Calculated properties

Compound  Space group  Theory  Volume [Å³ per atom]
MgNi2Al  P4/mmm  r²SCAN+rVV10  12.6